DFT results

PdCu19 (P4/mmm) was studied in HSE06, where its DOS within ~0.4 eV of EF equals 0.227 states/eV per atom.
The (010) face of orthorhombic distrontium silicate (Sr2SiO4) (Fddd) (10.2 Å thick film) was studied in HISS, where its computed smallest direct gap equals 4.669 eV.
Neutral Mg on the Zn site (Mg_Zn) (site 1 of 3) in rhombohedral Zn3CdMg3O7 (R3m) (42-site supercell, all Δμ = 0 relative to the elemental phases) was studied in PBEsol, where its defect formation enthalpy ΔHf equals -2.35 eV.
Ge replacing Si (Ge_Si) in tetragonal VTi2Si2 (P4/mbm) (1 out of 12) was studied in r2SCAN, where its cell length a equals 6.459 Å, its lattice constant c equals 3.483 Å, its average distance from the impurity site to the 9 nearest atoms equals 2.577 Å and its relative change in mean atomic volume equals 0.479 %.
A neutral Rh vacancy in Rh6In3B2Sn2 (P-62m) (26-atom cell, from the pure elements) was studied in PET-OMAD-S (machine-learned potential), where its defect formation enthalpy ΔHf equals 1.85 eV.
Se replacing Ti (Se_Ti) in half-Heusler PtTiGe (F-43m) (1 out of 8) was studied in r2SCAN, where its substitution energy equals 3.33 eV.
orthorhombic ordered Ta0.25Nb0.75N (Pmm2) was studied in PBEsol, where its bulk modulus B equals 348 GPa.
Within r2SCAN, the tetragonal PdZrSc2(110) surface (P4/mmm) (4.6 Å thick film) is found to have a nearest-neighbor distance averaged over all atoms of 2.746 Å, a vertical distance between the film's topmost and bottommost nuclei of 2.236 Å and a closest atom–atom distance of 2.671 Å.
Within r2SCAN, Br replacing S (Br_S) (site 2 of 3) in gamma-lithium orthothiophosphate (1 out of 16) is found to have a substitution energy of 0.42 eV.
Te replacing P (Te_P) (4-fold site) in tetragonal CuIr4Y2P3 (P-4m2) (1 out of 12) was studied in PBEsol (remark: doubtful: the average over energy may be far from the value at the Fermi level itself, and can even change the other way), where its DOS within ~0.4 eV of EF equals 0.371 states/eV per atom.
Within BLYP, the (010) surface of Cs2PdAuO4 (Amm2) (13.0 Å film) is found to have a DOS within ~0.2 eV of EF of 0.748 states/eV per atom.
the hexagonal Al3Co2Ti3(10-10) surface (P-62m) (11.6 Å thick film) was studied in TM, where its E_vac − EF equals 4.11 eV.
the monoclinic ZnCaP(100) surface (C2/m) (9.6 Å thick film) was studied in PBEsol, where its E_vac − EF equals 3.21 eV.
Within PET-OMAD-S (machine-learned potential), monoclinic PdCuNa2K2S4 (Cm) is found to have a transverse acoustic velocity vT in polycrystalline form of 2.335 km/s and a Debye temperature derived from elastic moduli of 277.8 K.
Within HSE06, tetragonal AlCuCa (I4/mmm) is found to have a computed energy band gap of 0.00 eV.
Within PBEsol, the monoclinic InCd2CuSe4(010) surface (Cm) (8.4 Å thick film) is found to have an E_vac − E_VBM of 5.08 eV.